Calculated properties

| Compound | Space group | Case | Functional | Remark | Result | lab value |
|---|---|---|---|---|---|---|
| Ru | Cmcm | - | HSEsol+SOC | - | density of electronic states g(E) within roughly 0.4 eV on either side of the Fermi level 0.617 states/eV per atom | - |
| half-Heusler ErPdBi | - | - | DFT-HSE06 | doubtful | density of electronic states g(E) within roughly 0.4 eV on either side of the Fermi level 0.046 states/eV per atom; spin polarization around the Fermi energy 15.72 % | - |
| ordered PdIn0.5Ga0.5Sn | #115 | - | DFT-HSE06 | - | density of electronic states g(E) within roughly 0.4 eV on either side of the Fermi level 0.324 states/eV per atom; maximum zone-centre vibrational frequency of the computational cell 184.5 cm⁻¹; formation energy referenced to the F-43m phases of PdInSn and PdGaSn 7.216 meV atom⁻¹ | - |
| Ta4Ni3 | #191 | - | DFT-HSE06 | - | density of electronic states g(E) within roughly 0.4 eV on either side of the Fermi level 0.657 states/eV per atom; Voigt–Reuss–Hill shear modulus 129.0 GPa; modulus of elasticity (Hill average) 325.4 GPa; second-order elastic constant C11 433.9 GPa; second-order elastic constant C12 120.2 GPa; second-order elastic constant C13 126.8 GPa | - |
| VMo3 | #71 | - | DFT-r2SCAN | - | density of electronic states g(E) within roughly 0.4 eV on either side of the Fermi level 0.525 states/eV per atom | - |
| ZrNb2N3 | #155 | - | r2SCAN+D3(BJ)-ATM | - | density of electronic states g(E) within roughly 0.4 eV on either side of the Fermi level 0.327 states/eV per atom | - |
| ordered Sc4ZrZn0.5Hg0.5 | #139 | -2% axial strain in the [110] direction | DFT-r2SCAN | - | density of electronic states g(E) within roughly 0.4 eV on either side of the Fermi level 1.272 states/eV per atom; strain energy 1.864 meV atom⁻¹; uniaxial stress σ (positive in tension) -1.353 GPa | - |
| L10 PtMn | - | -0.8% axial strain in the [001] direction | DFT-HSE06 | doubtful: the run may have ended in a false, metastable or unconverged electronic or spin state | density of electronic states g(E) within roughly 0.4 eV on either side of the Fermi level 0.238 states/eV per atom; maximum zone-centre vibrational frequency of the computational cell 226.8 cm⁻¹; maximum atom-resolved spin moment 4.408 μB | unstrained PtMn (P4/mmm): ordered moment = 4.3 μB (for Mn, neutron diffraction) |
| Hf4SnPbAs6 | #121 | - | DFT-r2SCAN | - | density of electronic states g(E) within roughly 0.4 eV on either side of the Fermi level 0.386 states/eV per atom; Voigt–Reuss–Hill shear modulus 43.76 GPa; modulus of elasticity (Hill average) 115.7 GPa; second-order elastic constant C11 244.3 GPa; second-order elastic constant C12 28.53 GPa; second-order elastic constant C13 58.07 GPa | - |
| HfNb3Ti2N6 | #156 | - | DFT-HSE06 | - | density of electronic states g(E) within roughly 0.4 eV on either side of the Fermi level 0.254 states/eV per atom | - |
| Ag4InGa3Sb4 | Pm | - | DFT-HSE06 | - | density of electronic states g(E) within roughly 0.4 eV on either side of the Fermi level 0.323 states/eV per atom | - |
| Pt3Se4S4 | #146 | - | DFT-HSE06 | - | density of electronic states g(E) within roughly 0.4 eV on either side of the Fermi level 0.363 states/eV per atom | - |
| IrRhPt10 | #12 | - | DFT-HSE06 | - | density of electronic states g(E) within roughly 0.4 eV on either side of the Fermi level 1.097 states/eV per atom; maximum zone-centre vibrational frequency of the computational cell 208.1 cm⁻¹ | - |
| Ta4PdPt5 | #38 | - | DFT-PBEsol | - | density of electronic states g(E) within roughly 0.4 eV on either side of the Fermi level 0.597 states/eV per atom; Voigt–Reuss–Hill shear modulus 112.1 GPa; modulus of elasticity (Hill average) 293.5 GPa; maximum zone-centre vibrational frequency of the computational cell 204.5 cm⁻¹; formation energy referenced to the I4/mmm phases of Ta2Pd3 and Ta2Pt3 -15.54 meV atom⁻¹; Poisson's ratio (Voigt–Reuss–Hill average) 0.309 | - |
| Pb5Ge4Si3 | #156 | with the lattice vectors of Sn5Ge4Si3 | r2SCAN+SOC | - | density of electronic states g(E) within roughly 0.4 eV on either side of the Fermi level 0.220 states/eV per atom | - |
| ZrSSe | #31 | with the lattice vectors of TiSSe | DFT (LDA) | - | density of electronic states g(E) within roughly 0.4 eV on either side of the Fermi level 0.198 states/eV per atom | - |